Simulation summary

Formula & Space group & Case & Theory & Result \\
\hline
YNi4Ge & No. 65 & - & DFT (LDA) & electronic DOS in a window of about ±0.2 eV centered on the Fermi energy 0.628 states/eV per atom \\
AgCoSe2 & No. 122 & - & DFT-r2SCAN & electronic DOS in a window of about ±0.2 eV centered on the Fermi energy 0.842 states/eV per atom; maximum local spin moment 2.192 μ_B \\
LaYAuPd & No. 216 & - & vdW-DF-C09 & electronic DOS in a window of about ±0.2 eV centered on the Fermi energy 0.821 states/eV per atom; mean carrier speed at the Fermi energy 4.460 10⁵ m/s \\
NbTaW & Imma & - & DFT (LDA) & electronic DOS in a window of about ±0.2 eV centered on the Fermi energy 0.431 states/eV per atom \\
RuCoAl & Cmcm & +0.8% biaxial strain in the (001) plane & DFT-HSE06 & electronic DOS in a window of about ±0.2 eV centered on the Fermi energy 0.280 states/eV per atom; spin polarisation of the electronic states near the Fermi level -10.78 %; maximum local spin moment 2.305 μ_B; E_strain 1.814 meV/atom; average in-plane stress (tensile positive) 2.867 GPa \\
Hf2Sn & No. 65 & - & r2SCAN-L & electronic DOS in a window of about ±0.2 eV centered on the Fermi energy 0.669 states/eV per atom \\
MgRuGa & No. 47 & - & DFT-PBEsol & electronic DOS in a window of about ±0.2 eV centered on the Fermi energy 0.607 states/eV per atom; mean carrier speed at the Fermi energy 4.321 10⁵ m/s; G_H 52.80 GPa; Hill-averaged Young's modulus 136.2 GPa; Drude plasma energy ħω_p averaged over directions 5.069 eV; orientation-averaged ρλ product 12.31 10⁻¹⁶ Ω m² \\
Nb4TiMo & No. 164 & - & AM05 & electronic DOS in a window of about ±0.2 eV centered on the Fermi energy 1.314 states/eV per atom \\